Computed values

- monoclinic HfO2, Ru_{Hf} defect, total magnetic moment 1 μB for q = -1 and 0 μB for q = -2: DD-r2SCAN (remark: such barriers missed their lab check, and real ones can be far lower) classical barrier for electron capture at charge state -1 (configuration-coordinate diagram) 0.32 eV, Marcus barrier for electron capture in charge state -1 0.27 eV
- gas-phase reaction WOF4 → WF4 + O: a collision-limit estimate on CCSD(T)//PBE0-D3(BJ) with Lindemann falloff (remark: not checked against measurements; the products need a change of spin) log10 of the upper-bound first-order rate constant (s⁻¹) at 300 °C under 100 Pa of N2 -44.9
- elementary step BH2OCH(CH2N(CH3)2)(CH3)* → BHOCH(CH2N(CH3)2)(CH3)* + H* on the (111) surface of nickel: harmonic transition-state theory on r2SCAN+rVV10//rev-vdW-DF2 (remark: the same calculation in rev-vdW-DF2 missed its lab check on barriers) log10 of the forward rate coefficient in s⁻¹ at 200 °C 13.0, log10 of the forward rate coefficient in s⁻¹ at 300 °C 13.1, log10 of the forward rate coefficient in s⁻¹ at 400 °C 13.1, log10 of the site-normalized backward rate constant in s⁻¹ at unit coverages, 300 °C 10.1, log10 of the reaction probability per incident gas molecule at 300 °C 0.0
- Mo(110) slab with a p(2×1) array of O adatoms in threefold-coordinated hollows (½ monolayer), O atom (in C2F3O2; bonded to C, and to 3 Mo of the surface) of reacted CF3COOH (split into C2F3O2 (on Mo) and H (on Mo)), θ = 0.89 nm⁻²: r2SCAN ΔSCF on r2SCAN+rVV10 geometries (remark: not checked against measurements; other products may be lower) O 1s binding energy plus the adsorbate-free surface's work function minus the 1s binding energy of O bonded to C in gaseous CF3COOH -2.03 eV, initial-state contribution to the O 1s core-level shift relative to O bonded to C in gas-phase CF3COOH, with the work function of the adsorbate-free surface added 1.51 eV, O 1s final-state shift (screening part only) vs. C-bonded O in CF3COOH(g), after adding the adsorbate-free surface work function -3.54 eV
- amorphous phase of In-Ga-Zn-O with 2:2:1 cation stoichiometry, O atom (bonded to 2 Ga and 1 Zn at 1.86 to 1.97 Å), quenched sample no. 6, free of defects: HSE06 on r2SCAN geometries (remark: such values missed their lab check; a learned potential made the glass) ¹⁷O NMR quadrupolar coupling parameter C_Q 5.40 MHz
- Sc(Me-amd)Cp2 adsorbed on Al/Sc-terminated Al3Sc(111), Me-amd: N,N'-dimethylacetamidinate: detailed balance with unit sticking on optB88-vdW//rev-vdW-DF2 (remark: the same calculation in rev-vdW-DF2 missed its lab check on binding energies) common logarithm of the desorption rate coefficient k_des in s⁻¹ at 200 °C 6.1, common logarithm of the desorption rate coefficient k_des in s⁻¹ at 300 °C 8.3, common logarithm of the desorption rate coefficient k_des in s⁻¹ at 400 °C 9.9
- Hf0.5Zr0.5O2:Ge (Pca2₁, Ge on 6.25% of cation sites), one Hf15Zr15Ge2O64 quasi-random supercell as a single-domain (001) film, equibiaxial strain of -1%, Voigt axes set with 1 on the long axis and 3 on the polarization vector counted from the fluorite structure: GGA-PBEsol (remark: not checked against measurements) piezoelectric constant e33 -1.37 C/m², piezoelectric constant e31 -1.80 C/m², piezoelectric constant e32 -1.76 C/m², piezoelectric constant e15 -0.27 C/m², piezoelectric constant e24 0.85 C/m²
- Ru(OH)5(H2O)⁻ (aq), octahedral, S = 1: B3LYP-D4/C-PCM with no outer waters O-H bond distance (most positive H) 0.973 angstrom, ZPVE 239.0 kJ mol⁻¹, CN of Ru 6
- cyclo[CCHCHCHCHCH](ads) on RuAl(100), Al-terminated: RPBE//rev-vdW-DF2 (remark: the same calculation in rev-vdW-DF2 missed its lab check) E_form using CH4 gas and H2 gas as references 7.24 eV
- Br atom elimination from SnF2Br2 upon gas-phase electron capture to leave the SnF2Br⁻ anion: r2SCAN-D4//ωB97X-D3(BJ) (remark: not checked against measurements) thermodynamic energy threshold E_thr at 0 K -0.97 eV
- EtCOOH adsorbed on β-Si3N4(0001) with 6.0 F and 6.0 NH per nm², molecular adsorbate, areal density 0.67 nm⁻²: r2SCAN+rVV10 (remark: not checked against measurements) Ead (negative values indicate attraction to the surface) -0.76 eV
- SiMe3F adsorbed on bare Si(100), with buckled dimers (p(2×2)), molecular adsorbate, areal density 0.85 nm⁻²: r2SCAN+rVV10 (remark: this method missed its lab check; at best metastable, as a reacted form is lower in r2SCAN+rVV10) Ead (negative values indicate attraction to the surface) -0.66 eV
- clean GaAs(110) slab, O atom (bonded to C, and to Ga of the surface) of intact adsorbed acetic acid, θ = 0.74 nm⁻²: r2SCAN ΔSCF on r2SCAN+rVV10 geometries (remark: its lab check passed, but had no case like this; less sure, as electrons probably drifted into a level that the hole pulls down) O 1s XPS peak position on a binding-energy scale zeroed at the adsorbate-free surface's vacuum level and calibrated with one measured line 537.90 eV
- F atom elimination from TeOF upon gas-phase electron capture to leave the TeO⁻ anion: CCSD(T)//ωB97X-D3(BJ) (remark: not checked against measurements) thermodynamic energy threshold E_thr at 0 K 2.04 eV
- the aqueous cleavage of the Zr-O bond of Zr(OH)3-OSi(OH)3 (a cluster model of a silicate of Zr) by HF, 3 further explicit waters, etchant at 1 mol/L, a path on which the metal first binds the new group: ωB97M-V/SMD//B3LYP-D4 (remark: this method missed its lab check; includes the metal's uptake of water; the metal may hold too few waters; forms with a further bridge, which can be much lower, were left out) ΔG(separated reactants → reactant complex) at 25 °C -49.3 kJ mol⁻¹, Gibbs energy of activation Δ‡G for TS1 measured from the isolated reactants (formation of the Zr-F bond, 25 °C) -13.6 kJ mol⁻¹, Gibbs free energy of the first intermediate (bond intact, new non-water ligand on the metal) relative to the separated reactants at 25 °C -83.3 kJ mol⁻¹, Gibbs energy ΔG at 25 °C of transition state 2 (2 hydrogen transfers) referenced to infinitely separated reactants -31.6 kJ mol⁻¹, Gibbs energy of the 2nd intermediate with respect to the infinitely separated reactants at 25 °C (bond retained, new group other than water coordinated to the metal) -42.8 kJ mol⁻¹, G_rel of the 3rd TS (Zr-O bond-breaking step, T = 25 °C, zero at isolated reactants) -27.1 kJ mol⁻¹
- near-interfacial V_O defect containing 2 added H atoms, a-SiO2 on a-InGaZnO4, at a depth of 5.6 Å in amorphous SiO2 from interface 1: r²SCAN (remark: one site in one model; the passivant doesn't stay bonded at the defect; this method missed its lab check) d(O-H), q = +4 1.031 angstrom, harmonic wavenumber of the O-H stretching vibration for charge state +4 2514 cm-1, anharmonic O-H stretch wavenumber, charge state +4 1908 cm-1, harmonic O–deuterium stretch wavenumber, q = +4 1830 cm-1, anharmonic O-deuterium stretching vibrational frequency in the +4 charge state 1515 cm-1
- amorphous Sc20Al80, melt-quenched: r2SCAN on PBEsol geometries (remark: a learned potential made the glass) D(EF) 0.46 states/(eV atom)
- corundum (Al2O3), Va_{O}–Mg_{Al}, charge +1, atom: O with 3 Al at 1.80 to 1.95 Å and 1 Mg at 1.91 Å, 1.9 Å from the defect: r2SCAN ΔSCF (remark: such values missed their lab check) O 1s binding energy shift with respect to the pristine bulk -0.17 eV, initial-state O 1s binding-energy shift with respect to the pristine crystal -0.25 eV, final-state relaxation contribution to the O 1s BE shift from the perfect-lattice value 0.08 eV
- YNiSi (Pnma), structure optimized with r2SCAN, axes chosen so that c > a > b: r2SCAN + Boltzmann transport with a constant mean free path (remark: this method missed its lab check; so anisotropic that a polycrystal's value can lie far from the mean) normal Hall coefficient at 295 K (low field along a, negative for n-type conduction) 4.73 ×10⁻¹⁰ m³/C, ordinary Hall effect (OHE) coefficient in a weak b-axis magnetic field at 295 K (negative for electrons) -1.48 ×10⁻¹⁰ m³/C, low-field ordinary Hall coeff. (295 K, B ∥ c, n-type negative) 3.07 ×10⁻¹⁰ m³/C, directionally averaged low-field Hall coefficient R0 at T = 295 K 2.11 ×10⁻¹⁰ m³/C
- bond-breaking step that turns adsorbed CH3N(CH2)CH2CN(CH)CH3 into adsorbed CH3N(CH)CH2CN(CH)CH3 plus hydrogen adatom on Al/Co-terminated CoAl(110): rev-vdW-DF2 transition-state C–H bond length for the bond being broken 1.62 angstrom, magnitude of the TS imaginary frequency with the slab atoms held fixed 782 cm-1, net QTAIM charge on the adsorbate in the transition state -1.41 e, ΔE_ZPE‡ for the forward reaction -0.16 eV
- hydrogenated a-Si containing 10 atomic percent hydrogen (represented by H12Si108), reaction Si-Si + NH3 → Si-NH2 + H-Si of one molecule with one Si-Si bond, at one 2.45 Å bond picked for a low product, with the attacked Si bonded to 1 H and 3 Si, and the leaving Si to 4 Si at angles of 109°, 119° and 122° to the bond: r2SCAN+rVV10 (remark: a learned potential made the glass; other bonds change too; some cells of the glass have a lower form; the energy may include a settling of the glass) change in zero-point energy on forming the prereaction complex from the gas-phase molecule and the empty glass 0.10 eV
- Hf2Si2O5N2 with an amorphous structure, reaction Si-N + NH3 → Si-NH2 + H-N of one molecule with one Si-N bond, one representative scissile bond of 1.69 Å making angles of 120° and 151° at N, first shells: 2 O and 2 N around the attacked Si, 3 Si around the leaving N: r2SCAN on r2SCAN+rVV10 geometries (remark: barely checked against measurements; a learned potential made the glass; other bonds change too; probably about 0.2 eV too low, to judge by coupled cluster on molecules; the search is unsure in glasses with a metal; includes the molecule's move from another atom, where it may react more easily; the attacked bond doesn't fully break) ΔE‡ relative to the molecule's lowest minimum beside the bond 3.88 eV
- gas-phase reaction P(OH) → P + OH: a collision-limit estimate on ωB97M-V//PBE0-D3(BJ) (remark: not checked against measurements) upper bound on log10(k∞/s⁻¹) at 200 °C -25.7, upper bound on log10(k∞/s⁻¹) at 300 °C -18.5, upper bound on log10(k∞/s⁻¹) at 400 °C -13.5
- an O vacancy holding one H in amorphous Ga-Zn oxide (Ga:Zn = 1:1), charge +1, with H bonded to Zn at 1.61 Å, Zn at 1.63 Å, and 2.68 Å from the nearest O: r²SCAN (remark: a learned potential made the glass; this method's wavenumbers just missed their lab check) ω_max of H (harmonic) 1997 cm-1, net Bader charge of H -0.44 e